Computed values

When a selenium-site vacancy (V$_{\mathrm{Se}}$) in ordered AgGa$_{0.5}$Al$_{0.5}$Se$_2$ (space group #82) is calculated with hybrid DFT (HSE06), the (0/2+) thermodynamic transition level above the valence band edge is 0.68 eV, the (0/2+) thermodynamic transition level below the conduction band edge is 1.20 eV, the (-/0) thermodynamic transition level above the valence band edge is 1.57 eV and the (-/0) thermodynamic transition level below the conduction band edge is 0.31 eV.